First-principles data

Crystal & Symmetry & Functional & Remark & Result \\
\hline
CuBSe$_{2}$(110) deposited on Sb$_{2}$Te$_{3}$(0001) & - & r2SCAN+rVV10 with HSE06 band edges & - & valence offset (film less substrate) -0.775 eV; conduction offset (film less substrate) 1.36 eV \\
Fm-3m NbC(100) on F-43m HoAuSn(110) & - & r2SCAN+rVV10 & this method failed a lab check: work of separation & work of separation 1.86 J/m² \\
MnO$_{2}$(100) deposited on InP(110) & - & r2SCAN+rVV10 with HSE06 band edges & - & valence offset (film less substrate) -1.19 eV; conduction offset (film less substrate) -0.794 eV \\
I4/mmm Pt2Si(100) on F-43m CdSe(100) & - & r2SCAN+rVV10 & - & shortest distance across 2.44 Å; interface dipole -0.733 eV \\
NiBr$_{2}$(0001) contacted by Nb$_{3}$Te(111) & - & r2SCAN+rVV10 with HSE06 band edges & this method failed a lab check: a barrier's change between two metals on one substrate & electron barrier 1.05 eV; hole barrier 2.23 eV \\
Na$_{2}$Se(110) deposited on CuInS$_{2}$(110) & - & r2SCAN+rVV10 with HSE06 band edges & - & valence offset (film less substrate) -0.795 eV; conduction offset (film less substrate) 0.964 eV \\
V$_{2}$AlC(0001)/TlI(010) interface & - & r2SCAN+rVV10 & this method failed a lab check: work of separation & work of separation 1.55 J/m² \\
Zn(0001)/FeBO$_{3}$(0001) interface & - & r2SCAN+rVV10 & - & shortest distance across 2.04 Å; interface dipole -1.97 eV \\
AlTi$_{4}$N$_{3}$(0001)/ZnTe(100) interface & - & r2SCAN+rVV10 & - & shortest distance across 2.60 Å; interface dipole 1.07 eV \\
Cu(111)/AcCl$_{3}$(10$\bar{1}$0) interface & - & r2SCAN+rVV10 & this method failed a lab check: work of separation & work of separation 0.410 J/m² \\
Sc6Fe2Pb & Immm & r2SCAN & - & largest atomic moment 2.11 μB; magnetisation 0.09 T; size of the spin polarisation at Fermi level 2 %; lead of parallel spins over the best other order 12 meV per magnetic atom \\
MgBr2 on ZrNCl & - & r2SCAN+rVV10 with HSE06 band edges & this method failed a lab check: barrier for holes & hole barrier from the lower sheet into the upper 0.622 eV \\